melt-quenched amorphous GeSbSe (atomic ratio Ge:Sb:Se = 12:12:76) by r²SCAN+rVV10 (remark: a learned potential made the glass) -> density 4.530 g/cm^3, Young's modulus E 14.8 GPa, CN_avg 2.40, average distance between bonded atoms 2.455 Å, formation energy per atom -0.0943 eV atom⁻¹
amorphous As40Ga27Se33 by r²SCAN+rVV10 (remark: a learned potential made the glass) -> density 4.849 g/cm^3, Young's modulus E 37.2 GPa, CN_avg 3.21, average distance between bonded atoms 2.469 Å, formation energy per atom -0.277 eV atom⁻¹
melt-quenched amorphous Si–Sr–O–N (28.9 at.% Si, 9.6 at.% Sr, 49.8 at.% O and 11.7 at.% N) by r²SCAN with HSE06's shift (remark: a learned potential made the glass) -> theoretical Tauc gap 5.56 eV, index of refraction at 633 nm 1.643
melt-quenched amorphous GaGeSe (atomic ratio Ga:Ge:Se = 15:31:54) by HSE06 (remark: a learned potential made the glass) -> theoretical bandgap without tail states 2.12 eV